First-principles data

crystal & symmetry & theory & remark & ΔE$_{f}$ [eV atom⁻¹] \\
\hline
Al$_{4}$Rh$_{2}$Ir & Cmmm, orthorhombic & SCAN & doubtful: it includes the strain energy of another functional's geometry & -1.10 \\
ordered TaPtSi$_{0.75}$Ge$_{0.25}$ & Cm, monoclinic & SOGGA & - & -0.57 \\
Ga$_{2}$RuMg & P2$_{1}$/c, monoclinic & r2SCAN & - & -0.38 \\
Ni$_{2}$CuTi$_{5}$ & I4/mmm, tetragonal & MACE-MPA-0 (machine-learned potential) & - & -0.18 \\
Al3GaSe6 & Cm & PBEsol & - & -0.73 \\
Al$_{2}$PtPd$_{5}$ & I4/mmm, tetragonal & r2SCAN & - & -0.63 \\
Hf4ZrTi3O4 & Cm & r2SCAN & - & -1.92 \\
Mo3PtSe4Te4 & R3m & r2SCAN & - & -0.44 \\
Zn$_{3}$AuPd$_{5}$Mg$_{3}$ & Imm2, orthorhombic & PBEsol & - & -0.61 \\
Y$_{2}$MgSe$_{3}$ & I4/mmm, tetragonal & HSE06 & doubtful: it includes the strain energy of another functional's geometry & -1.76 \\
ZnNaCsS$_{2}$ & C2/c, monoclinic & LDA & doubtful: it includes the strain energy of another functional's geometry & -1.12 \\
Na3H2I & Immm & r2SCAN & - & -0.70 \\